Simulation summary

compound  symmetry  system  functional  remark  result
hexagonal La2O3  P-3m1  Al on La's site next to Si on La's site, charge -1, C1 symmetry, local vibrational mode: the 2nd highest of 7, mainly a stretch of O-Si  r²SCAN  the structure may be metastable in r2SCAN  modal KE fraction (O neighbour, 1.71 Å from defect Si) 0.46; KE(defect Si)/KE(mode) 0.33; modal KE fraction (O neighbour, 1.77 Å from defect Al) 0.08; KE(defect Al)/KE(mode) 0.06; modal KE fraction (O neighbour, 1.72 Å from defect Si) 0.02; polar angle θ of the displacement relative to c (defect Si) 67 °
diffusion of the pair of substitutional Cu and a vacancy on Ti sites along the Σ13 (510)[001] symmetric tilt grain boundary in rock-salt TiN  -  -  r²SCAN  not checked against measurements  migration activation energy E_a,m parallel to [001] 2.78 eV; migration activation energy E_a,m parallel to [1-50] 3.68 eV; lowest activation energy for migration along the boundary minus that in the bulk -0.13 eV; migration barrier in the easiest direction minus the bulk's, plus the segregation energy -1.55 eV
In-Zn-O in the amorphous phase (In:Zn at. ratio 1:3)  -  O atom (bonded to 1 In and 3 Zn; to 1 In and 4 Zn without the defect; 3.80 Å from the defect) at an O vacancy with one H 4.1 Å away (charge -1; as H on metal; the missing O was bonded to 1 In and 3 Zn; the metals nearest to the vacant site are In at 1.4 Å, Zn at 1.8 Å, Zn at 2.1 Å, Zn at 2.7 Å and Zn at 3.3 Å)  r²SCAN  such values missed their lab check; a learned potential made the glass; it may ionize in a larger cell; metals trap two of the electrons, and in HSE06 such forms are almost never as stable as charge +1  C_Q(¹⁷O) 2.39 MHz; electric field gradient asymmetry parameter 0.83
a-InGaZnO (In:Ga:Zn = 2:3:1)  -  O atom (bonded to 2 In, 1 Ga and 1 Zn; 2.73 Å from the defect) at an O vacancy (charge +2; the missing O was bonded to 1 In and 2 Ga; nearest metals Ga at 2.2 Å, In at 2.2 Å, Ga at 2.8 Å, Zn at 3.0 Å and In at 3.1 Å)  r²SCAN  not checked against measurements; a learned potential made the glass; without the cell's charged background, about 0.2 eV higher per unit of positive charge; with the core hole its sign may differ  O 1s XPS binding energy shift (initial-state approximation) referenced to the mean of all O sites in the defect-free film 0.13 eV; ΔE_B(O 1s, initial state) with respect to the same site in the defect-free cell -0.29 eV
HZO  Pc  La_Hf–Ti_Hf pair, polar orthorhombic phase, Hf and Zr in alternate (001) planes, charge 0, spin 1/2, about C1 symmetry, nucleus: La with 8 O at 2.21 to 3.00 Å, part of the defect, 4.7 Å from the atom with the most spin  HSE06  a lower, rearranged state exists  N↑ − N↓ in the atom's Voronoi cell 0.006 electrons; atomic s spin population ρ_s (PAW sphere) 0.001 electrons; N_p↑ − N_p↓ in the atom's PAW sphere 0.004 electrons; f-electron spin density integrated over the atomic PAW sphere 0.001 electrons
dinickel silicide  Pnma  randomly located carbon interstitial defects (C_i), 6.2 per 100 lattice sites  LDA on PBEsol geometries  -  g(E_F), electronic density of states per atom at the Fermi level 0.44 states/(eV atom)
In-Zn-O in the amorphous phase (In:Zn at. ratio 2:1)  -  In atom (neighbours O at 2.05, 2.08 and 2.13 Å; nearest metal Zn at 3.13 Å; 3.08 Å from the defect) with the most spin in its sphere at an O vacancy holding one H (charge 0; as H on metal; the missing O was bonded to 2 In and 2 Zn; nearest metals Zn at 1.8 Å, Zn at 2.1 Å, In at 2.5 Å, In at 2.8 Å and In at 3.1 Å)  r²SCAN  not checked against measurements; a learned potential made the glass; it may ionize in a larger cell; this method's Ga and In couplings were 30 to 70% too small in two measured radicals; the isotropic part lacks core polarization; this form is never the stable one in HSE06  isotropic part of the ¹¹⁵In hyperfine tensor 3968 MHz; ¹¹⁵In A-tensor principal value (smallest by absolute value) 3889 MHz; principal ¹¹⁵In hyperfine coupling constant of intermediate magnitude 3891 MHz; ¹¹⁵In A-tensor principal value (largest by absolute value) 4124 MHz
In-Zn-O in the amorphous phase (In:Zn at. ratio 1:5)  -  Zn atom (bonded to 4 O; 2.40 Å from the defect) at interstitial H (charge -1; as a hydroxyl; nearest metals Zn at 2.4 Å, Zn at 2.4 Å, Zn at 2.4 Å, Zn at 2.6 Å and Zn at 2.7 Å)  r²SCAN  not checked against measurements; a learned potential made the glass; metals trap two of the electrons, and in HSE06 such forms are almost never as stable as charge +1; includes a lasting rearrangement of the glass; without the cell's charged background, about 0.2 eV higher per unit of positive charge; with the core hole its sign may differ  Zn 1s XPS binding energy shift (initial-state approximation) referenced to the mean of all Zn sites in the defect-free film 0.10 eV; ΔE_B(Zn 1s, initial state) with respect to the same site in the defect-free cell 0.26 eV
amorphous SiO2 with 4.1 OH/nm²  -  band of the scissor of CH2 bonded to C and N (2 modes per cell) at the reacting site after the step O-H* + SiMe3(NC4H8) → O-SiMe2(NC4H8)* + CH4, 1.5 nm² cell  r²SCAN+rVV10  such values missed their lab check in r2SCAN+rVV10; one small patch, and a learned potential made the glass; the product may have lower forms  minimum harmonic wavenumber among the band's modes 1498 cm^-1; highest harmonic frequency in the band 1510 cm^-1
amorphous In-Ga-Zn oxide (In:Ga:Zn = 1:3:2)  -  Ga atom (bonded to 4 O; 3.32 Å from the defect) at interstitial H (charge -1; as H on metal; nearest metals Ga at 1.8 Å, In at 1.9 Å, Ga at 3.1 Å, Ga at 3.3 Å and Ga at 3.3 Å)  r²SCAN  such values missed their lab check; a learned potential made the glass; usually not the lowest form at this charge; includes a lasting rearrangement of the glass  NQCC C_Q for Ga-71 -9.4 MHz; electric field gradient asymmetry parameter 0.33
pristine Ta(110) slab  -  band of the bend of CH bonded to two C and two Ta (the 2nd highest in wavenumber of 9 such; 2 modes per cell) at the reacting site after the step RuCp2 → Ru(C5H5)* + C5H5*, 1.2 nm² cell  r²SCAN+rVV10  such values missed their lab check in r2SCAN+rVV10; the product may have lower forms  minimum harmonic wavenumber among the band's modes 1237 cm^-1; highest harmonic frequency in the band 1244 cm^-1
polar o-Hf0.5Zr0.5O2 co-doped on the cation sublattice with Sr (3.12%) and Ta (6.25%)  -  stress-free, one quasi-random Zr15Hf14Ta2SrO64 cell  r²SCAN+rVV10  -  volume per cation site 33.66 Å^3; d_polar, anion average, referenced to fluorite sites 0.289 Å
initially bare Al(110), then modified (added F: 2.2 per nm²)  -  recoil ejection of F from the surface, kick along the outward normal to the F atom, which has 1 F-Al bond to the surface and is outermost, 0.90 nm² cell at 0 K, one trajectory after a recoil of 7.01 eV  r²SCAN molecular dynamics  -  mag. moment on the F (atomic spheres, 6.65 fs) 0.00 μB; mag. moment on the F (atomic spheres, 14.4 fs) 0.00 μB; mag. moment on the F (atomic spheres, 21.99 fs) 0.00 μB; mag. moment on the F (atomic spheres, 32.55 fs) 0.30 μB; mag. moment on the F (atomic spheres, 44.51 fs) 0.40 μB; mag. moment on the F (atomic spheres, 55.23 fs) 0.44 μB
a-InGaZnO (In:Ga:Zn = 3:2:1)  -  O atom (bonded to 1 In and 2 Ga; 2.95 Å from the defect) at interstitial H (charge +1; as a hydroxyl; nearest metals Zn at 2.3 Å, Ga at 2.4 Å, In at 2.6 Å, Ga at 3.0 Å and In at 3.0 Å)  r²SCAN  such values missed their lab check; a learned potential made the glass  C_Q(¹⁷O) 4.88 MHz; electric field gradient asymmetry parameter 0.20
hexagonal wurtzite AlN with 2.08% anion-site As doping  -  stress-free, Al48N47As cell, single domain  r²SCAN  not checked against measurements  piezoelectric stress coefficient e33 1.48 C m⁻²; piezoelectric stress coefficient e31 -0.56 C m⁻²; piezoelectric stress coefficient e15 -0.29 C m⁻²; effective piezoelectric stress coefficient e31,f of a clamped film -0.97 C m⁻²
pristine W(110) slab  -  band of the Mo-Cl stretch of Cl bonded to Mo (one mode per cell) at the reacting site after the step MoO2Cl2 → MoO2Cl* + Cl*, 1.1 nm² cell  rev-vdW-DF2  not checked against measurements; the product may have lower forms  infrared intensity per cell for polarization perpendicular to the surface 30 km/mol
indium nitride  P6_3mc  wurtzite structure, in shear on (10-10) along [-12-10], other stresses relaxed  r²SCAN  not checked against measurements  critical engineering shear strain at the stress peak 24.5 %
reaction Co(iPr-dad)2* → Co(CH3CH(CH3)NCHCNCH(CH3)CH3)(iPr-dad)* + H* on Si-terminated CoSi2(111) precovered with 5.4 Cl per nm²  -  1.49 nm² cell, iPr-dad: 1,4-diisopropyl-1,4-diazabutadiene  harmonic transition-state theory on r²SCAN+rVV10//rev-vdW-DF2  the same calculation in rev-vdW-DF2 missed its lab check on clean surfaces' barriers; the barrier may be too high, as the path starts above the reactants' lowest state; may be too fast, as any rise to the separated fragments isn't counted  log10 k_f(200 °C) in s⁻¹ 7.1; log10 k_f(300 °C) in s⁻¹ 8.2; log10 k_f(400 °C) in s⁻¹ 9.0
the reaction (CH3)2NNH2* → CH3N(CH2)NH2* + H* on Rh(111) precovered with 3.0 CH2CHCH2 per nm²  -  1.01 nm² cell  r²SCAN+rVV10//rev-vdW-DF2  the same calculation in rev-vdW-DF2 missed its lab check on clean surfaces' barriers; the barrier may be too high, as the path starts above the reactants' lowest state; the layer rearranges into a higher form than its reference, and a lower one may exist; the slab's lower magnetic state isn't used  activation energy (E_a) relative to the adsorbed reactant state 1.03 eV; E_TS(covered) − E_TS(clean), both relative to the gas phase 1.11 eV
monoclinic gallium oxide  -  Be_Ga–Zr_Ga pair, charge +1, spin 1/2, on the Ga site with 4 O at a mean 1.84 Å and the Ga site with 6 O at a mean 2.00 Å, about C1 symmetry, nucleus: Ga with 4 O at 1.83 to 1.88 Å, 3.35 Å from the atom with the most spin  PBEsol on HSE06 geometries  -  ⁶⁹Ga quadrupole coupling constant 21.0 MHz; N↑ − N↓ in the atom's Voronoi cell 0.000 electrons
the reaction Ru(EtCp)2* → Ru(cyclo[C(CH2CH3)CCHCHCH])(EtCp)* + H* on Ru(10-15)  -  -  optB88-vdW//rev-vdW-DF2  the same calculation in rev-vdW-DF2 missed its lab check; an adsorbate's ring lies on the surface, and has nearly left its metal; the barrier may be too low, as DFT didn't follow the whole path  activation energy (E_a) relative to the adsorbed reactant state 0.45 eV
gallium antimonide  -  Be_Ga center, charge -1, atom: Ga with 4 Sb at 2.65 to 2.67 Å, 4.3 Å from the defect  HSE06 ΔSCF on r²SCAN geometries  such values missed their lab check, which had only other elements; one k-point can split like atoms by about 0.3 eV  Ga 2p core-electron binding energy shift (ΔCEBE) relative to the pristine lattice -0.22 eV
the sixth intermediate in the aqueous cleavage of the Si-N bond of SiF2-NH in the ring SiF2NH(SiH2NH)3 (a cluster model of silicon nitride) by water (helped by H3PO4)  -  3 further explicit waters, etchant at 1 mol/L, associative path; at this point: adduct  ωB97M-V/SMD//B3LYP-D4  -  Si–N(leaving group) Wiberg bond index 0.48; IAO partial charge of the central Si 1.87 e; IAO charge on the leaving N -0.94 e
bare cubic TaN(100), distorted  -  surface Ta atom (bonded to 5 N, and to O of the adsorbate; 0.1 Å below the adsorbate-free surface's top heavy atom; one of 4 alike) beside intact adsorbed RuO4, coverage 0.65 per nm²  r²SCAN+rVV10  the thin slab distorts; the surface is metastable, as it has a lower form; partly dissociated, with a bond stretched by over 18%; may be in another magnetic state; a bond of the surface opens  min. Ta-N bond distance 2.19 Å; max. Ta-N bond distance 2.70 Å; tantalum–oxygen bond distance to the adsorbate 1.81 Å
transition state of the gas-phase insertion MoH2(EtCp)2 + SiH2 → MoH(EtCp)2(SiH3)  -  singlet path, step 1 of 2  ωB97X-D3(BJ)  -  Mo–H separation for the bond that undergoes scission in the reaction 1.73 Å; MBO(Mo–H) for the bond broken during the reaction 0.53; Mo–Si separation for the bond created by the reaction 3.37 Å; Mayer bond order of the new Mo–Si bond made by the reaction 0.35; Si–H separation for the bond created by the reaction 1.65 Å; Mayer bond order of the new Si–H bond made by the reaction 0.42
cleavage of the Sc–O bond of the scandium silicate cluster model Sc(OH)2(H2O)-OSi(OH)3 by HF2⁻ in water  -  3 further explicit waters, etchant at 1 mol/L, a path on which the metal first binds the new group  ωB97M-V/SMD//B3LYP-D4  this method missed its lab check; the metal has fewer neighbors than in many solids, so may react far more easily than its film; the metal may hold too few waters; ωB97M-V's barriers on metals are below measured ones; forms with a further bridge, which can be much lower, were left out  largest free energy barrier at 25 °C measured from the reactants or any preceding minimum 46.0 kJ mol⁻¹; log10 of the pseudo-first-order Eyring rate constant per bond in s⁻¹ at 25 °C and 1 mol/L etchant 4.7
In-Ga-O in the amorphous phase (In:Ga at. ratio 1:5)  -  O atom (bonded to 3 Ga; 3.61 Å from the defect) at interstitial H (charge -1; as H on metal; nearest metals Ga at 1.6 Å, Ga at 2.3 Å, Ga at 2.4 Å, Ga at 2.9 Å and In at 3.2 Å)  LAK on r²SCAN geometries  such values missed their lab check; a learned potential made the glass; usually not the lowest form at this charge  C_Q(¹⁷O) 5.97 MHz
a-Al2O3 on a-InGaZn4O7  -  O vacancy (charge +2; 0.1 Å into the amorphous Al2O3 from the interface; nearest its centre are Al at 2.0 Å, Zn at 2.1 Å and O at 2.2 Å) in a stack  PBEsol on HSE06 geometries  atoms' shifts narrowly missed their lab check; one small model of the interface; includes a wider rearrangement of the stack  defect-induced O 1s BE shift in the initial-state approximation (one atom, 3.0 Å from the defect center) 0.47 eV; defect-induced Zn 2p BE shift in the initial-state approximation (one atom, 3.3 Å from the defect center) 0.44 eV; defect-induced initial-state O 1s binding-energy shift averaged over 2 atoms 3.4 Å from the defect center 0.64 eV; defect-induced O 1s BE shift in the initial-state approximation (one atom, 3.5 Å from the defect center) 0.70 eV
gas-phase proton-transfer reaction Sc(CH3O)2Cl + CH3OH → Sc(CH3O)3 + HCl  -  -  CCSD(T)//ωB97X-D3(BJ)  the same calculation in ωB97M-V missed its lab check on transition metals' reaction enthalpies  H(products) − H(reactants) at 298 K 41.5 kJ mol⁻¹
amorphous In-Ga-Zn oxide (In:Ga:Zn = 1:4:1)  -  O atom (bonded to 1 In and 2 Ga; 2.91 Å from the defect) at interstitial H (charge +1; as a hydroxyl; nearest metals Ga at 2.3 Å, Ga at 2.4 Å, Ga at 2.7 Å, Ga at 3.0 Å and Ga at 3.0 Å)  LAK on r²SCAN geometries  such values missed their lab check; a learned potential made the glass  C_Q(¹⁷O) 5.05 MHz
the gas-phase protolysis Sb(N(CH3)2)3 + N2H4 → Sb(N(CH3)2)2(NH2NH) + HN(CH3)2  -  -  transition-state theory with Eckart tunneling on ωB97M-V//ωB97X-D3(BJ)  this method missed its lab check on rates; part of the path wasn't followed, so the barrier may be higher  log10 of the reaction efficiency k/k_coll at 100 °C in the high-pressure limit -14.7; log10 of the reaction efficiency k/k_coll at 200 °C in the high-pressure limit -12.8; log10 of the reaction efficiency k/k_coll at 300 °C in the high-pressure limit -11.6; log10 of the reaction efficiency k/k_coll at 400 °C in the high-pressure limit -10.6
bixbyite In2O3  Ia-3  Mg on In's site next to N on O's site, in its lowest form at each charge  HSE06  not checked against measurements  (2+/+) defect level above the top of the valence band 1.93 eV; rate of change with pressure of E_T − E_V for the (+2/+1) level -29 meV/GPa; linear pressure coefficient of E_CBM − ε(+2/+1) 66 meV/GPa